## 4H-carborundum [P6<sub>3</sub>mc], La substitutional on C, 4H polytype, hexagonal (h) C site, charge -1, La relaxed off the site
r2SCAN results
4th shortest La···Si contact distance among Si atoms adjacent to La or to its initial position: 2.73 Å
radial force constant for the 4th shortest La–Si contact (counting Si atoms neighbouring La or its unrelaxed site): 10.1 eV/Å²
La–C distance (3rd to 4th nearest C among the neighbors of La and of its initial site): 2.75 Å
La–C bond-stretching force constant (3rd to 4th closest C atoms among the neighbours of La and of its original site): 1.1 eV/Å²